According to GGA-PBEsol, ordered Ba0.875Sr0.125Si2 (Pm, monoclinic) has a directionally averaged hole effective mass (harmonic mean) of 0.418 mₑ, a Hill shear modulus of 22.20 GPa, an E_VRH of 55.17 GPa, an ω_max(Γ) of the simulation cell of 488.7 cm-1, an E_mix (ref. BaSi2 and SrSi2, both Pnma) of -1.951 meV atom⁻¹ and a ν_H of 0.243. At the r²SCAN level, ZnZrO3 (zinc zirconium oxide) (Pnma, orthorhombic) shows a directionally averaged hole effective mass (harmonic mean) of 1.033 mₑ. According to r²SCAN, intermetallic MgTiIrIn (F-43m, cubic) has a directionally averaged hole effective mass (harmonic mean) of 0.677 mₑ, a Hill shear modulus of 45.42 GPa, an E_VRH of 123.6 GPa, an elastic stiffness coefficient c11 of 173.1 GPa and an elastic stiffness coefficient c12 of 135.0 GPa. At the LDA level, CsY2TlTe4 (cesium yttrium thallium telluride) (P-6m2, hexagonal) shows a directionally averaged hole effective mass (harmonic mean) of 0.482 mₑ, a Hill shear modulus of 20.71 GPa, an E_VRH of 52.38 GPa, an elastic stiffness coefficient c11 of 57.88 GPa and an elastic stiffness coefficient c12 of 23.05 GPa.